First-principles data

According to r2SCAN meta-GGA, the magnesium ruthenium oxide MgRuO$_{4}$ [P2/c, monoclinic] has a principal EFG component V$_{zz}$ at the Mg site of 0.72 ×10²¹ V/m², a η of the EFG at Mg of 0.67, a magnitude of the Mg quadrupole coupling constant of 3.48 MHz, a highest pure quadrupole resonance frequency of magnesium of 0.972 MHz, a principal EFG component V$_{zz}$ at the Ru site of -10.9 ×10²¹ V/m² and a η of the EFG at Ru of 0.89.

At the r2SCAN meta-GGA level, SrCdAsF [P4/nmm, tetragonal] shows a principal EFG component V$_{zz}$ at the As site of 3.98 ×10²¹ V/m², a η of the EFG at As of 0.00, a magnitude of the As quadrupole coupling constant of 29.9 MHz, a highest pure quadrupole resonance frequency of arsenic of 15.0 MHz, a principal EFG component V$_{zz}$ at the F site of -0.56 ×10²¹ V/m² and a η of the EFG at F of 0.00.

At the r2SCAN meta-GGA level, HfTiZnAl intermetallic [P4mm, tetragonal] shows a principal EFG component V$_{zz}$ at the Al site of -2.27 ×10²¹ V/m², a η of the EFG at Al of 0.00, a magnitude of the Al quadrupole coupling constant of 8.06 MHz and a highest pure quadrupole resonance frequency of aluminum of 2.42 MHz.

According to r2SCAN meta-GGA, K$_{3}$NpO$_{4}$(O$_{2}$) [P2$_{1}$/c, monoclinic] has a principal EFG component V$_{zz}$ at the Np site of 65.9 ×10²¹ V/m² and a η of the EFG at Np of 0.86.

According to r2SCAN+rVV10, C$_{10}$H$_{18}$FN$_{7}$STe [P$\bar{1}$, triclinic] has a principal EFG component V$_{zz}$ at the Te site of 69.2 ×10²¹ V/m², a η of the EFG at Te of 0.88, a principal EFG component V$_{zz}$ at the S site of -20.7 ×10²¹ V/m², a η of the EFG at S of 0.26, a magnitude of the S quadrupole coupling constant of 34.8 MHz and a highest pure quadrupole resonance frequency of sulfur of 17.6 MHz.

According to r2SCAN meta-GGA, V$_{5}$Mn intermetallic [C2/m, monoclinic] has a principal EFG component V$_{zz}$ at the Mn site of 1.91 ×10²¹ V/m², a η of the EFG at Mn of 0.80, a magnitude of the Mn quadrupole coupling constant of 15.3 MHz and a highest pure quadrupole resonance frequency of manganese of 4.17 MHz.

According to r2SCAN meta-GGA, the niobium iron boride Nb$_{7}$Fe$_{6}$B$_{8}$ [P6/m, hexagonal] has a principal EFG component V$_{zz}$ at the Fe site of -1.66 ×10²¹ V/m² and a η of the EFG at Fe of 0.87.

At the r2SCAN meta-GGA level, the actinium magnesium silicide Ac$_{2}$Mg$_{6}$Si$_{3}$ [P$\bar{6}$2m, hexagonal] shows a principal EFG component V$_{zz}$ at the Ac site of -11.6 ×10²¹ V/m², a η of the EFG at Ac of 0.00, a principal EFG component V$_{zz}$ at the Si site of -0.92 ×10²¹ V/m² and a η of the EFG at Si of 0.90.

At the r2SCAN meta-GGA level, Ca2BiF2 [I4/mmm] shows a principal EFG component V$_{zz}$ at the Ca site of 0.00 ×10²¹ V/m², a principal EFG component V$_{zz}$ at the Bi site of -74.9 ×10²¹ V/m², a η of the EFG at Bi of 0.00, a magnitude of the Bi quadrupole coupling constant of 765 MHz, a highest pure quadrupole resonance frequency of bismuth of 127 MHz and a principal EFG component V$_{zz}$ at the F site of 0.98 ×10²¹ V/m².

At the r2SCAN meta-GGA level, CaTcO$_{4}$Br [C2/m, monoclinic] shows a principal EFG component V$_{zz}$ at the Ca site of -0.49 ×10²¹ V/m², a η of the EFG at Ca of 0.67, a magnitude of the Ca quadrupole coupling constant of 0.481 MHz, a highest pure quadrupole resonance frequency of calcium of 0.098 MHz, a principal EFG component V$_{zz}$ at the Tc site of -0.57 ×10²¹ V/m² and a η of the EFG at Tc of 0.81.

According to r2SCAN meta-GGA, Ba$_{3}$Si$_{2}$N$_{4}$ [Imma, orthorhombic] has a principal EFG component V$_{zz}$ at the Si site of 1.90 ×10²¹ V/m² and a η of the EFG at Si of 0.12.

At the r2SCAN+rVV10 level, the strontium lanthanum telluride Sr$_{2}$LaTe$_{3}$ [P$\bar{3}$m1, trigonal] shows a principal EFG component V$_{zz}$ at the Sr site of -0.28 ×10²¹ V/m², a η of the EFG at Sr of 0.00, a magnitude of the Sr quadrupole coupling constant of 2.09 MHz, a highest pure quadrupole resonance frequency of strontium of 0.348 MHz, a principal EFG component V$_{zz}$ at the La site of -0.22 ×10²¹ V/m² and a η of the EFG at La of 0.00.

At the r2SCAN+rVV10 level, Tc$_{2}$O$_{3}$Cl$_{4}$ [C2/m, monoclinic] shows a principal EFG component V$_{zz}$ at the Tc site of -12.1 ×10²¹ V/m², a η of the EFG at Tc of 0.51, a magnitude of the Tc quadrupole coupling constant of 37.8 MHz and a highest pure quadrupole resonance frequency of technetium of 6.17 MHz.

At the r2SCAN meta-GGA level, Hf$_{4}$ZnC$_{2}$N [R$\bar{3}$m, rhombohedral] shows a principal EFG component V$_{zz}$ at the Zn site of -8.48 ×10²¹ V/m², a η of the EFG at Zn of 0.00, a magnitude of the Zn quadrupole coupling constant of 25.0 MHz, a highest pure quadrupole resonance frequency of zinc of 7.51 MHz, a principal EFG component V$_{zz}$ at the C site of 0.15 ×10²¹ V/m² and a η of the EFG at C of 0.00.

According to r2SCAN meta-GGA, the barium uranium sulfide BaU$_{2}$S$_{5}$ [P2$_{1}$/c, monoclinic] has a principal EFG component V$_{zz}$ at the Ba site of 6.42 ×10²¹ V/m², a η of the EFG at Ba of 0.03, a magnitude of the Ba quadrupole coupling constant of 36.6 MHz and a highest pure quadrupole resonance frequency of barium of 18.3 MHz.

According to r2SCAN meta-GGA, YCrFeSi2 [I-4m2] has a principal EFG component V$_{zz}$ at the Fe site of -0.87 ×10²¹ V/m², a η of the EFG at Fe of 0.00, a principal EFG component V$_{zz}$ at the Si site of 2.01 ×10²¹ V/m² and a η of the EFG at Si of 0.64.